Computed values

| crystal | symmetry | case | functional | remark | result |
|---|---|---|---|---|---|
| Ga4 H4 K3 Rb1 | Pm, no. 6 | - | DFT-r2SCAN | doubtful | average nearest-neighbour interatomic distance 2.058 Å |
| Zn5CdGeO8 | Immm | on the lattice of Zn5CdSnO8 | DFT-HSE06 | - | average nearest-neighbour interatomic distance 2.056 Å; average Ge-site bond length (6 nearest neighbors) 1.920 Å |
| Cd1 S2 Zn1 | P4/mmm, no. 123 | at the lattice parameters of CdZnSe₂ | DFT-PBEsol | - | average nearest-neighbour interatomic distance 2.738 Å; average S-site bond length (6 nearest neighbors) 2.739 Å |
| Sr3MoO6 | C2/m | -2.25% uniaxial strain along [010], other dimensions held | DFT-HSE06 | - | average nearest-neighbour interatomic distance 2.074 Å; distance from molybdenum to the closest atom in its first coordination shell 1.903 Å; maximum first-shell Mo–neighbour separation r_max 1.918 Å |